Simulation summary

SiO₂(101) (α-cristobalite, OSiMe3: 2.4 nm⁻², OH: 2.4 nm⁻²), surface O atom (bonded to H and Si, and to Zr of the adsorbate; 3.4 Å below the adsorbate-free surface's top heavy atom) beside intact adsorbed ZrCl4, θ = 0.61 nm⁻² by PBEsol ΔSCF on r2SCAN+rVV10 geometries (remark: its lab check passed, but had no case like this; one of several forms of this termination) => O 1s XPS binding energy referred to the vacuum level of the surface before adsorption and calibrated to a single measured peak 538.67 eV, O 1s CLS relative to the substrate component 1.44 eV
pristine (0001) facet of α-phase Al₂O₃, O atom (bonded to C and Si, and to Al of the surface) of intact adsorbed SiMe3(OMe), θ = 0.73 nm⁻² by HSE06 ΔSCF on r2SCAN+rVV10 geometries (remark: its lab check passed, but had no case like this; at best metastable, as a reacted form is lower) => O 1s XPS binding energy referred to the vacuum level of the surface before adsorption and calibrated to a single measured peak 538.84 eV, O 1s CLS relative to the substrate component 3.60 eV